DFT results

r²SCAN predicts that Sc5Ag4Zn [P4/mmm, No. 123] has a bulk modulus B of 88 GPa.
r²SCAN predicts that Zr6Co23 [Fm-3m, No. 225] has a bulk modulus B of 173 GPa.
r²SCAN gives HfZr2NiCu2In3 [Amm2, No. 38] a bulk modulus B of 128 GPa.
r²SCAN predicts that Ta5Ga2As [Fmmm, No. 69] has a bulk modulus B of 201 GPa.
r²SCAN gives Zn2Ga2O5 [R3m, No. 160] a bulk modulus B of 184 GPa.
r²SCAN gives Ba2MgPd4Ge3 [P-4m2, No. 115] a bulk modulus B of 75 GPa.
r²SCAN+U gives Ba3SrU2O9 [C2, No. 5] a bulk modulus B of 105 GPa.
r²SCAN gives SrCaCuSi3 [Fmmm, No. 69] a bulk modulus B of 70 GPa.